diamond cubic Si, (B_{Si}–Cr_{i}) defect complex, charge 0, spin 5/2, about C3v symmetry, nucleus: Si with 4 Si at 2.34 to 2.36 Å, 4.81 Å from the atom with the most spin, mean of 3 alike by DD-PBE0 on HSE06 geometries (remark: the isotropic part lacks core polarization) => isotropic part of the ²⁹Si hyperfine tensor -4.81 MHz, ²⁹Si anisotropic HFCC A_aniso (A∥ = A_iso + 2A_aniso) -0.42 MHz
underdense amorphous InGaZnO4 of density 5.24 g/cm³, Ga atom (bonded to 4 O at 1.82 to 1.87 Å) (the higher in coupling of 2 such), undefected host, quenched structure no. 8 by HSE06 on r2SCAN geometries (remark: such values missed their lab check; a learned potential made the glass) => nuclear quadrupole coupling constant C_Q of ⁷¹Ga 7.3 MHz
a-Ta2O5 with an OH site density of 4.7 sites/nm², reaction O-H* + Hf(MeCp)2Me(OMe) → O-Hf(MeCp)2(OMe)* + CH4 (Hf(MeCp)2Me(OMe) = methoxo(methyl)bis(methylcyclopentadienyl)hafnium), 10 Pa gas pressure, 1.27 nm² cell by transition-state theory on HSE06-D3(BJ)//r2SCAN+rVV10 (remark: r2SCAN+rVV10 missed its lab check on sticking probabilities; one patch of a glass that a learned potential made; the adsorbed molecule has a nearly broken bond; the slab has a lower form) => log10 of net reaction events per site per second at 150 °C, disregarding competing reactions 4.1, log10 of net reaction events per site per second at 250 °C, disregarding competing reactions 4.1, log10 of net reaction events per site per second at 350 °C, disregarding competing reactions 4.0, log10 of net reaction events per site per second at 450 °C, disregarding competing reactions 3.8
Zr + Mo system (two neutral atoms in free space), spin treatment: unrestricted, state: lowest found by scalar-relativistic MP2 (remark: less sure, as one determinant describes the pair poorly; unlike r2SCAN's) => Nα − Nβ at R = 1.8 Å 0.00